Computed values

Q: What does r²SCAN+rVV10 give for NaAgPb₂Cl₆ (space group R3, rhombohedral)?
A: The energy above hull is 49 meV/atom, the cohesive energy is 3.23 eV/atom, the density is 4.59 g/cm³ and the formation energy with spin-orbit coupling is -1.329 eV/atom.